Simulation summary

Q: What does transition-state theory on optB88-vdW//r²SCAN+rVV10 give for the reaction HfCpCl3 → C5H4Cl3Hf* + H* (by C-H scission, on the surface's metal atoms; HfCpCl3 = trichloro(cyclopentadienyl)hafnium) on bare TaN(100) (cubic, distorted) (1.54 nm² cell, gas at 10 Pa) (remark: r2SCAN+rVV10 missed its lab check on sticking probabilities; a structure isn't fully relaxed; its electronic state is in doubt; the ideal slab's distortion is peculiar to this cell; with estimated vibrations)?
A: The log10 of the net rate per site in s⁻¹, ignoring competing reactions (150 °C) is 0.3, the log10 of the net rate per site in s⁻¹, ignoring competing reactions (250 °C) is 2.6, the log10 of the net rate per site in s⁻¹, ignoring competing reactions (350 °C) is 3.8 and the log10 of the net rate per site in s⁻¹, ignoring competing reactions (450 °C) is 4.0.

Q: What does transition-state theory on HSE06-D3(BJ)//r²SCAN+rVV10 give for the reaction O-H* + Ru(EtCp)2 → O-Ru(EtCp)* + EtCpH (Ru(EtCp)2 = bis(ethylcyclopentadienyl)ruthenium) at a full inhibitor layer of (dimethylamino)trimethylsilane (bound by SiMe3(NMe2) + H* → SiC3H9* + C2H7N; 2.3 per nm²), less one molecule per cell, on rutile SnO2(110) terminated by 4.7 terminal and 4.7 bridging OH groups per nm² (1.29 nm² cell, gas at 10 Pa) (remark: not checked against measurements; from a constrained structure, not a true saddle; sensitive to the slab's thickness; with estimated vibrations)?
A: The log10 of the reverse rate constant in s⁻¹ (250 °C) is 4.3 and the log10 of the forward rate per site in s⁻¹, ignoring the reverse reaction (250 °C) is -15.8.

Q: What does transition-state theory on optB88-vdW//r²SCAN+rVV10 give for tetrakis(dimethylamido)hafnium adsorbed on a full inhibitor layer of tris(dimethylamino)(methyl)silane (bound by SiMe(NMe2)3 → SiC5H15N2* + C2H6N*; 1.3 per nm²), less one molecule per cell, on bare W(110) (1.48 nm² cell) (remark: not checked against measurements; with estimated vibrations)?
A: The Arrhenius activation energy of molecular desorption (250 °C) is 1.77 eV, the log10 of the rate constant of molecular desorption in s⁻¹ (150 °C) is 2.5, the log10 of the rate constant of molecular desorption in s⁻¹ (250 °C) is 6.6 and the log10 of the rate constant of molecular desorption in s⁻¹ (350 °C) is 9.3.

Task: estimate the optB88-vdW//r²SCAN+rVV10 result for MoO2Cl2 adsorbed on a full inhibitor layer of (dimethylamino)trimethylsilane (bound by SiMe3(NMe2) → SiC5H14N* + H*; 2.7 per nm²) on bare CoSi2(111), ending in a Si-Co-Si trilayer (1.10 nm² cell) (remark: not checked against measurements; it binds more strongly between the inhibitors).
Answer: molecular adsorption energy (negative if bound) -0.66 eV

Q: What does optB88-vdW//r²SCAN+rVV10 give for the reaction HfCl4 → HfCl3* + Cl* at a full inhibitor layer of p-toluidine (bound by toluidine → C7H8N* + ½ H2; 4.0 per nm²) on clean Cu(111) (1.48 nm² cell) (remark: not checked against measurements; the inhibitors move aside, over an unknown barrier)?
A: The reaction energy (from the separated reactants to the adsorbed products) is -0.19 eV.

Task: estimate the transition-state theory on ωB97M-V//r²SCAN+rVV10 result for the reaction Hf(NEtMe)4 → HfC12H32N4(H)* (in which the surface's O-H bond parts, with what it took from the surface in brackets; Hf(NEtMe)4 = tetrakis(ethylmethylamido)hafnium) at a full inhibitor layer of bis(dimethylamino)dimethylsilane (bound by SiMe2(NMe2)2 + H* → SiC4H12N* + C2H7N; 1.7 per nm²) on amorphous HfO2 with 6.7 OH per nm² (1.19 nm² cell, gas at 10 Pa) (remark: not checked against measurements; a product has no bond to the surface, and might desorb; one patch of a glass that a learned potential made; with estimated vibrations).
Answer: log10 of the reverse rate constant in s⁻¹ (250 °C) 10.9

Q: What does HSE06-D3(BJ)//r²SCAN+rVV10 give for Mo(CO)6 adsorbed on a full inhibitor layer of octylphosphonic acid (bound by OctPO3H2 + NH2* → PC8H18O3* + NH3; 4.3 per nm²) on amorphous Si3N4 with 4.3 NH2 and 4.3 NH per nm² (1.16 nm² cell) (remark: not checked against measurements; one patch of a glass that a learned potential made; the slab has a lower form)?
A: The molecular adsorption energy (negative if bound) is -0.52 eV.

Task: estimate the r²SCAN+rVV10 result for the reaction AlHMe2 → AlC2H6* + H* (AlHMe2 = hydridodimethylaluminium) on a-SiO2 (4.1 OH/nm²) (1.45 nm² cell) (remark: this method missed its lab check on barriers; one patch of a glass that a learned potential made; the slab has a lower form).
Answer: activation barrier (from the adsorbed state) 1.20 eV and transition-state energy (relative to the separated reactants) -0.18 eV